[optB88-vdW] 1T-hafnium diselenide: lowest zone-centre optic mode frequency (negative when imaginary) = 91.25 cm-1
[rev-vdW-DF2] Ba2SbTaO6 (R-3), at 6 GPa: lowest zone-centre optic mode frequency (negative when imaginary) = 77.02 cm-1